Simulation summary

[LAK on r2SCAN geometries] amorphous InGaZnO4 of low density (5.53 g/cm³), O atom (bonded to 4 Zn; to 5 Zn without the defect; 3.62 Å from the defect) at an O vacancy (charge +2; the missing O was bonded to 1 In, 2 Ga and 1 Zn; nearest metals In at 2.4 Å, Ga at 2.5 Å, Zn at 2.5 Å, Ga at 2.7 Å and Ga at 3.3 Å) (remark: such values missed their lab check; a learned potential made the glass): quadrupole coupling C_Q of ¹⁷O = 1.59 MHz